First-principles data

1. a-Se0.66Ge0.34: r²SCAN+rVV10 (remark: a learned potential made the glass) phonon heat capacity C_v(100 K) in the harmonic approximation 0.216 J/(g K), phonon heat capacity C_v(150 K) in the harmonic approximation 0.262 J/(g K), phonon heat capacity C_v(200 K) in the harmonic approximation 0.285 J/(g K), phonon heat capacity C_v(250 K) in the harmonic approximation 0.298 J/(g K), phonon heat capacity C_v(300 K) in the harmonic approximation 0.306 J/(g K), phonon heat capacity C_v(400 K) in the harmonic approximation 0.314 J/(g K)
2. amorphous Ge5Te81Se14: r²SCAN+rVV10 (remark: a learned potential made the glass) phonon heat capacity C_v(500 K) in the harmonic approximation 0.209 J/(g K), phonon heat capacity C_v(600 K) in the harmonic approximation 0.210 J/(g K)
3. a-Sn0.8Ge0.14Zn0.06Ox: r²SCAN+rVV10 (remark: a learned potential made the glass) phonon heat capacity C_v(500 K) in the harmonic approximation 0.464 J/(g K), phonon heat capacity C_v(600 K) in the harmonic approximation 0.481 J/(g K)
4. a-Si0.51Ca0.22B0.14Al0.13O1.65: r²SCAN+rVV10 (remark: a learned potential made the glass) phonon heat capacity C_v(100 K) in the harmonic approximation 0.288 J/(g K), phonon heat capacity C_v(150 K) in the harmonic approximation 0.440 J/(g K), phonon heat capacity C_v(200 K) in the harmonic approximation 0.564 J/(g K), phonon heat capacity C_v(250 K) in the harmonic approximation 0.667 J/(g K), phonon heat capacity C_v(300 K) in the harmonic approximation 0.752 J/(g K), phonon heat capacity C_v(400 K) in the harmonic approximation 0.880 J/(g K)
5. amorphous Ge29As21Te42Se8: r²SCAN+rVV10 (remark: a learned potential made the glass) phonon heat capacity C_v(500 K) in the harmonic approximation 0.254 J/(g K), phonon heat capacity C_v(600 K) in the harmonic approximation 0.255 J/(g K)
6. Fe0.7B0.24Co0.06 amorphous alloy: DFT (r2SCAN) (remark: a learned potential made the glass) phonon heat capacity C_v(500 K) in the harmonic approximation 0.515 J/(g K), phonon heat capacity C_v(600 K) in the harmonic approximation 0.526 J/(g K)
7. amorphous silicon aluminum lanthanum oxynitride (Si0.52Al0.34La0.14O1.509N0.168): r²SCAN+rVV10 (remark: a learned potential made the glass) phonon heat capacity C_v(100 K) in the harmonic approximation 0.218 J/(g K), phonon heat capacity C_v(150 K) in the harmonic approximation 0.343 J/(g K), phonon heat capacity C_v(200 K) in the harmonic approximation 0.448 J/(g K), phonon heat capacity C_v(250 K) in the harmonic approximation 0.535 J/(g K), phonon heat capacity C_v(300 K) in the harmonic approximation 0.606 J/(g K), phonon heat capacity C_v(400 K) in the harmonic approximation 0.710 J/(g K)
8. a-Te0.49S0.23Si0.16Sb0.12: r²SCAN+rVV10 (remark: a learned potential made the glass) phonon heat capacity C_v(100 K) in the harmonic approximation 0.187 J/(g K), phonon heat capacity C_v(150 K) in the harmonic approximation 0.219 J/(g K), phonon heat capacity C_v(200 K) in the harmonic approximation 0.238 J/(g K), phonon heat capacity C_v(250 K) in the harmonic approximation 0.249 J/(g K), phonon heat capacity C_v(300 K) in the harmonic approximation 0.257 J/(g K), phonon heat capacity C_v(400 K) in the harmonic approximation 0.266 J/(g K)